At the r2SCAN meta-GGA level, Hf2Mo (No. 139) shows a basal-plane ρλ of 6.643 10⁻¹⁶ Ω m² and a bulk resistivity × MFP, c direction of 10.20 10⁻¹⁶ Ω m².

At the DFT (PBEsol) level, CaYRu2Si2 (No. 99) shows a basal-plane ρλ of 17.26 10⁻¹⁶ Ω m², a bulk resistivity × MFP, c direction of 27.48 10⁻¹⁶ Ω m², a Poisson's ratio (Hill) of 0.253, a polycrystalline P-wave velocity of 5.456 km s⁻¹, an isotropic aggregate VS of 3.139 km s⁻¹ and a Debye temperature (elastic) of 388.2 K.

According to BLYP, Ta2Ru (No. 139) has a basal-plane ρλ of 7.326 10⁻¹⁶ Ω m² and a bulk resistivity × MFP, c direction of 11.63 10⁻¹⁶ Ω m².

At the DFT (PBEsol) level, TaAgAl (No. 107) (on the lattice of TaPtAl) shows a basal-plane ρλ of 11.40 10⁻¹⁶ Ω m² and a bulk resistivity × MFP, c direction of 25.36 10⁻¹⁶ Ω m².

According to DFT (PBEsol), AuZn2Al (No. 119) has a basal-plane ρλ of 7.093 10⁻¹⁶ Ω m² and a bulk resistivity × MFP, c direction of 6.213 10⁻¹⁶ Ω m².

At the r2SCAN meta-GGA level, MoRh2Zn (No. 139) (on the lattice of TaRh2Zn) shows a basal-plane ρλ of 13.86 10⁻¹⁶ Ω m² and a bulk resistivity × MFP, c direction of 7.129 10⁻¹⁶ Ω m².

According to r2SCAN meta-GGA, V2Sn (I4/mmm) has a basal-plane ρλ of 13.19 10⁻¹⁶ Ω m² and a bulk resistivity × MFP, c direction of 12.83 10⁻¹⁶ Ω m².

According to DFT (PBEsol), Y2IrIn (No. 123) has a basal-plane ρλ of 13.62 10⁻¹⁶ Ω m², a bulk resistivity × MFP, c direction of 23.41 10⁻¹⁶ Ω m², a Poisson's ratio (Hill) of 0.353, a polycrystalline P-wave velocity of 3.656 km s⁻¹, an isotropic aggregate VS of 1.743 km s⁻¹ and a Debye temperature (elastic) of 206.2 K.

At the r2SCAN meta-GGA level, Mo2IrNi (No. 123) shows a basal-plane ρλ of 7.925 10⁻¹⁶ Ω m² and a bulk resistivity × MFP, c direction of 12.16 10⁻¹⁶ Ω m².

According to r2SCAN meta-GGA, RuRh2Zn (No. 123) has a basal-plane ρλ of 7.266 10⁻¹⁶ Ω m² and a bulk resistivity × MFP, c direction of 12.36 10⁻¹⁶ Ω m².

According to r2SCAN meta-GGA, rock-salt HfN (+2% biaxial strain in the (111) plane, other dimensions held) has a basal-plane ρλ of 6.815 10⁻¹⁶ Ω m², a bulk resistivity × MFP, c direction of 7.040 10⁻¹⁶ Ω m², a strain energy per atom of 18.10 meV/atom and a mean in-plane stress (negative in compression) of 11.90 GPa.

At the DFT (PBEsol) level, Ba2IrAgC (No. 123) shows a basal-plane ρλ of 37.46 10⁻¹⁶ Ω m², a bulk resistivity × MFP, c direction of 9.000 10⁻¹⁶ Ω m² and a Poisson's ratio (Hill) of 0.311.

At the DFT (PBEsol) level, Ta2W3Ni (R-3m) shows a basal-plane ρλ of 9.726 10⁻¹⁶ Ω m², a bulk resistivity × MFP, c direction of 11.46 10⁻¹⁶ Ω m², a Poisson's ratio (Hill) of 0.357, a polycrystalline P-wave velocity of 4.691 km s⁻¹, an isotropic aggregate VS of 2.210 km s⁻¹ and a Debye temperature (elastic) of 294.8 K.

At the r2SCAN meta-GGA level, Ca2CoPtN (No. 123) shows a basal-plane ρλ of 85.96 10⁻¹⁶ Ω m², a bulk resistivity × MFP, c direction of 7.132 10⁻¹⁶ Ω m², a Poisson's ratio (Hill) of 0.287, a polycrystalline P-wave velocity of 4.904 km s⁻¹, an isotropic aggregate VS of 2.682 km s⁻¹ and a Debye temperature (elastic) of 345.0 K.

At the DFT (PBEsol) level, VTaCB (P-6m2) (on the lattice of VTaCN) shows a basal-plane ρλ of 16.53 10⁻¹⁶ Ω m² and a bulk resistivity × MFP, c direction of 10.59 10⁻¹⁶ Ω m².

According to r2SCAN meta-GGA, Nb2AuC (No. 160) has a basal-plane ρλ of 9.028 10⁻¹⁶ Ω m² and a bulk resistivity × MFP, c direction of 12.15 10⁻¹⁶ Ω m².

According to DFT (PBEsol), LaRh2GaGe (I4mm) has a basal-plane ρλ of 21.85 10⁻¹⁶ Ω m², a bulk resistivity × MFP, c direction of 8.503 10⁻¹⁶ Ω m², a Poisson's ratio (Hill) of 0.285, a polycrystalline P-wave velocity of 4.868 km s⁻¹, an isotropic aggregate VS of 2.671 km s⁻¹ and a Debye temperature (elastic) of 336.4 K.

According to DFT (PBEsol), Zr2LiAu (No. 123) has a basal-plane ρλ of 6.998 10⁻¹⁶ Ω m² and a bulk resistivity × MFP, c direction of 9.309 10⁻¹⁶ Ω m².

According to r2SCAN meta-GGA, TiZrC (No. 156) has a basal-plane ρλ of 13.76 10⁻¹⁶ Ω m² and a bulk resistivity × MFP, c direction of 33.14 10⁻¹⁶ Ω m².

At the r2SCAN meta-GGA level, LuTe (No. 129) shows a basal-plane ρλ of 15.73 10⁻¹⁶ Ω m² and a bulk resistivity × MFP, c direction of 45.32 10⁻¹⁶ Ω m².

According to r2SCAN meta-GGA, Ta2AgCu (No. 99) has a basal-plane ρλ of 6.873 10⁻¹⁶ Ω m² and a bulk resistivity × MFP, c direction of 16.54 10⁻¹⁶ Ω m².

According to DFT (PBEsol), CaMgAg (I4mm) has a basal-plane ρλ of 13.73 10⁻¹⁶ Ω m², a bulk resistivity × MFP, c direction of 13.76 10⁻¹⁶ Ω m², a Poisson's ratio (Hill) of 0.285, a polycrystalline P-wave velocity of 4.108 km s⁻¹, an isotropic aggregate VS of 2.252 km s⁻¹ and a Debye temperature (elastic) of 260.4 K.

According to r2SCAN meta-GGA, YScCuAg (No. 99) has a basal-plane ρλ of 11.81 10⁻¹⁶ Ω m² and a bulk resistivity × MFP, c direction of 21.57 10⁻¹⁶ Ω m².

At the r²SCAN+D3(BJ) level, CaN2 (I4/mmm) (on the lattice of SrN2) shows a basal-plane ρλ of 15.90 10⁻¹⁶ Ω m² and a bulk resistivity × MFP, c direction of 7.616 10⁻¹⁶ Ω m².